orthorhombic AlCu3 [Pmmn, No. 59], stoichiometric compound, cell setting with a < b; RPBE + transition-state theory with r²SCAN vibrations (remark: the same calculation in r2SCAN missed its lab check on diffusion in compounds; leaves out a mechanism that could be faster; a lower path may exist); activation energy for net-transport (not tracer) diffusion of Al along the b axis at 300 °C 1.83 eV; base-10 logarithm of the net-transport diffusion coefficient of aluminum along [010], as distinct from its tracer value, in cm²/s at 100 °C -26.2; base-10 logarithm of the net-transport diffusion coefficient of aluminum along [010], as distinct from its tracer value, in cm²/s at 300 °C -17.6; base-10 logarithm of the net-transport diffusion coefficient of aluminum along [010], as distinct from its tracer value, in cm²/s at 400 °C -15.2